rigid-ion Morse (force field) run on cubic TiSrO3, +4.5% biaxial strain in the (001) plane finished: lowest optical phonon at the zone centre (negative if imaginary) = 144.3 cm⁻¹